- Ni at the symmetric Σ9 (114)[1-10] tilt GB in Cu (fcc), taking the place of copper atoms, 0.92 solute atoms per square nanometre: r²SCAN (remark: a lower structure may exist; the solute's site lies off the boundary plane) minimum Ni–Cu separation 2.42 Å, Bader partial charge on the Ni solute -0.09 e, expansion normal to the boundary relative to the clean boundary 0.00 Å